Calculated properties

LaPdIn2 (Fm-3m) by DFT (PBEsol) (remark: doubtful: the cell and its end members may not have kept one structure) => energy of mixing from PdIn and LaIn in the Pm-3m structure 56.77 meV/atom